Calculations on triclinic ZnVO₃ (space group P1̄) with r²SCAN+U yield a bulk modulus B of 56 GPa.